First-principles data

## MgCaSbI, 2D sheet, double layer, interlayer rotation 180°, I–I eclipsed across the interface
HSE06+D3 results
EA: 3.50 eV

## PtIrNb₂Si₂ (Pmc2₁), 1/1 SL
TM results
calculated electronic band gap: 0.00 eV

## BaSrNi2Sn2 (Cm), 1 + 1 superlattice
OFR2 results
D(E) averaged from about 0.4 eV below to about 0.4 eV above EF: 0.580 states/eV per atom

## ordered Sr₀.₅Ca₀.₅IrO₃ (Amm2), 1/1 SL
HSE06 hybrid DFT results
formation energy per atom: -1.65 eV per atom

## WVO₄ (P2₁/m), 4/4 SL
r2SCAN meta-GGA results
spin polarization around the Fermi energy: 66.45 %
largest single-site spin moment (m_max): 1.205 Bohr magnetons

## Cu₄ScGd (Pmma), 1/1 SL
PET-OMat-S (machine-learned potential) results
VRH shear modulus G: 21.29 GPa
Hill Young's modulus EH: 59.02 GPa
isotropic Poisson ratio (VRH): 0.386
longitudinal sound velocity vl (polycrystalline): 3.918 km s⁻¹
polycrystalline transverse sound velocity: 1.690 km s⁻¹
ΘD (elastic): 221.3 K

## Zr₆Ge₂N (P3̄1m)
DFT-LDA results
D(E) averaged from about 0.4 eV below to about 0.4 eV above EF: 0.892 states/eV per atom

## Ti₂PSe₂, 2D sheet, bilayer, parallel stacking, Se over Ti
rVV10 results
D(E) averaged from about 0.2 eV below to about 0.2 eV above EF: 0.426 states/eV per atom
interlayer binding energy of the bilayer: 0.439 J m⁻²